First-principles data

Si: silicon with 1 C, 1 O, 1 Si and 1 H added, structure 704426
functional: PBEsol
energy from the start: -0.16 eV